compound & space group & method & volume [Å^3/atom] \\
\hline
Y3MnCo3 & C2/m, no. 12 & r2SCAN & 20 \\